Simulation summary

At the r2SCAN level, Pa2NdO6 in P-3m1, trigonal (remark: 4f moments left out) shows a max. atomic moment of 0.36 Bohr magnetons, a volume magnetization μ0M of 0.00 T, an absolute value of the spin polarization at EF of 0.00 % and an energy change from FM to the most stable non-FM ordering of -15 meV per magnetic atom.
According to r2SCAN, Mo63Rh9Al8 in P4/mmm has a max. atomic moment of 1.29 Bohr magnetons and an absolute value of the spin polarization at EF of 5 %.
At the r2SCAN level, Nb3O4N2 in P42/n, tetragonal shows a max. atomic moment of 0.20 Bohr magnetons, a volume magnetization μ0M of 0.00 T and an energy change from FM to the most stable non-FM ordering of -2 meV per magnetic atom.
According to r2SCAN, Li5Ta6Se12 in Cm (remark: the magnetic order is undecided) has a max. atomic moment of 0.17 Bohr magnetons, a volume magnetization μ0M of 0.03 T, an absolute value of the spin polarization at EF of 96 % and an energy change from FM to the most stable non-FM ordering of 1 meV per magnetic atom.
According to r2SCAN, AlRu2Fe2Ti2SiH in Pmmm, orthorhombic (remark: the magnetic order is undecided) has a max. atomic moment of 0.43 Bohr magnetons, a volume magnetization μ0M of 0.00 T, an absolute value of the spin polarization at EF of 0.00 % and an energy change from FM to the most stable non-FM ordering of -1 meV per magnetic atom.
According to r2SCAN, Ti2NiS4 in C2/m, monoclinic has a max. atomic moment of 0.85 Bohr magnetons, a volume magnetization μ0M of 0.02 T and an absolute value of the spin polarization at EF of 55 %.
According to HSE06, RhPb15S32 in C2, monoclinic (remark: the magnetic order is undecided) has a max. atomic moment of 0.57 Bohr magnetons and a volume magnetization μ0M of 0.01 T.
According to r2SCAN+U, MoScO4 in Pbcn, orthorhombic has a max. atomic moment of 0.55 Bohr magnetons, a volume magnetization μ0M of 0.00 T and an energy change from FM to the most stable non-FM ordering of -1 meV per magnetic atom.
According to r2SCAN, Ir8MgBa7F48 in P1, triclinic (remark: the magnetic order is undecided) has a max. atomic moment of 0.51 Bohr magnetons, a volume magnetization μ0M of 0.10 T and an energy change from FM to the most stable non-FM ordering of 0.0 meV per magnetic atom.
According to r2SCAN, GaCo3Sc2 in P63/mmc, hexagonal has a max. atomic moment of 1.67 Bohr magnetons, a volume magnetization μ0M of 0.50 T, an absolute value of the spin polarization at EF of 61 % and an energy change from FM to the most stable non-FM ordering of 8 meV per magnetic atom.
According to r2SCAN, Ga2Bi5O12 in C2/m, monoclinic (remark: the magnetic order is undecided) has a max. atomic moment of 0.09 Bohr magnetons, a volume magnetization μ0M of 0.04 T, an absolute value of the spin polarization at EF of 70 % and an energy change from FM to the most stable non-FM ordering of 1 meV per magnetic atom.
At the r2SCAN level, Co7Ge in Pmm2, orthorhombic shows a max. atomic moment of 1.95 Bohr magnetons, a volume magnetization μ0M of 1.58 T, an absolute value of the spin polarization at EF of 55 % and an energy change from FM to the most stable non-FM ordering of 111 meV per magnetic atom.